First-principles data

At the DFT-r2SCAN level, the CoTlCl3 (10-10) surface (space group P6_3/mmc, #194) (11.7 Å slab) shows a nearest-neighbor distance averaged over all atoms of 2.581 Å and a slab thickness between the outermost nuclei of 9.646 Å.